Calculated properties

According to scattering in proportion to the density of states in r²SCAN with spin-orbit coupling, YHTe (P-6m2) (temperature: 600, doping: 20) has a Seebeck coefficient with 10²⁰ electrons per cm³ at 600 K, with scattering in proportion to the density of states of -168 μV/K and a Seebeck coefficient with 10²⁰ holes per cm³ at 600 K, with scattering in proportion to the density of states of 30 μV/K. According to r2SCAN meta-GGA, NaSr<sub>2</sub>AuO<sub>4</sub> (P4/mmm) has a formation energy of -2.00 eV per atom. At the r2SCAN meta-GGA level, Ba2AgO2Cl2 (I4/mmm) shows a calculated band gap of 0.00 eV. According to r2SCAN meta-GGA, Zr<sub>2</sub>SeS<sub>2</sub> (Cc) has a width of the hyperbolic range of photon energy of 0.44 eV, a chroma C* of 15, a lightness L* of 60, a redness a* of 8, a yellowness b* of 13 and a least plasma energy over polarisations of 2.39 eV. At the rev-vdW-DF2 level, InNbS<sub>2</sub> (P-6m2) shows a formation energy of -0.98 eV per atom. At the r2SCAN meta-GGA level, ErSi (Cmcm) shows a formation energy of -0.89 eV per atom. At the r2SCAN meta-GGA level, Li<sub>11</sub>BiO<sub>7</sub> (C2/c) (remark: or more) shows an electron mass in the heaviest direction of 50 mₑ and a hole mass in the heaviest direction of 50 mₑ. At the HSE06 hybrid DFT level, AgAlI<sub>4</sub> (I4<sub>1</sub>/a) shows a calculated band gap of 3.75 eV. At the r2SCAN meta-GGA level, ilmenite-type CaSnO<sub>3</sub> shows a magnetic moment of 0.00 μB per atom. At the DFT (PBEsol) level, HfZr<sub>2</sub>Zn (P4/mmm) shows a formation energy of -0.14 eV per atom. According to HSE06 hybrid DFT, perovskite TlCrO<sub>3</sub> has a calculated band gap of 1.32 eV. According to r2SCAN meta-GGA, ScNbNi<sub>2</sub>P<sub>2</sub> (P2<sub>1</sub>/m) has a spin polarisation of the current, negative for the minority spin of 0.0 %, a lowest plasma frequency of any direction of 1.46 eV, a highest plasma frequency of any direction of 1.89 eV, a resistivity times mean free path of 45.4 10⁻¹⁶ Ω m², a resistivity times mean free path, along the best axis of 38.2 10⁻¹⁶ Ω m² and a resistivity times mean free path, along the worst axis of 60.1 10⁻¹⁶ Ω m². At the r2SCAN meta-GGA level, TaO2(ClO2) (C2) shows an electronic permittivity of 4.15. According to PBE with independent particles and HSE06's gap, at 589 nm, Na<sub>3</sub>Ag<sub>3</sub>Sb<sub>2</sub> (R-3m) (gap: HSE06, wavelength: 589, thickness: 500) has a refractive index at 589 nm of 4.96 and a birefringence at 589 nm of 1.353. At the r²SCAN+rVV10 level, Ca<sub>2</sub>Mn<sub>4</sub>As<sub>3</sub>P (C2/m) shows a formation energy of -0.93 eV per atom. According to HSE06 hybrid DFT, Ba<sub>2</sub>TiPoO<sub>6</sub> (R-3) has a calculated least direct gap of 3.36 eV.